Computed values

ωB97M-V//ωB97X-D3(BJ) predicts that gaseous SnCl3(OiPr) (name: trichloro(isopropoxo)tin) (remark: not checked against measurements; the ion is at best metastable) has an IE_ad of 9.63 eV.